HSE06 gives a C dopant on a Si site in β-Si₃N₄ [P6₃/m, no. 176] (net magnetization 0 μB (q = -2), 1 μB (q = -3)) (remark: one charge is never the lowest (negative U); one vibration describes it poorly; such values missed their lab check) a S (q = -2, from the q = -3 geometry) of 27, an effective vibrational energy ħΩ of the charge -2 state along the -2/-3 configuration coordinate of 60 meV, an effective vibrational energy ħΩ of the charge -3 state along the -2/-3 configuration coordinate of 54 meV and a 0 K emission peak width (FWHM) for capture of a VBM hole by the -3 charge state of 0.41 eV.
HISS predicts that N on O's site in rutile GeO2 [P42/mnm] (net spin 0 μB at charge +3 and 1 μB at charge +2) (remark: it has rearranged away from the named sites; one charge is never the lowest (negative U); the same atoms are lower as another defect; a lower electronic state was found; one vibration describes it poorly; from an extrapolated curve; such values missed their lab check) has a S (q = +2, from the q = +3 geometry) of 130.
HISS gives an Al dopant on a Si site complexed with an interstitial H atom in alpha-quartz SiO₂ [P3₂21, no. 154] (net magnetization 0 μB (q = 0), 1 μB (q = -1)) (remark: one charge is never the lowest (negative U); one vibration describes it poorly; from an extrapolated curve; such values missed their lab check) a S (q = -1, from the q = 0 geometry) of 100.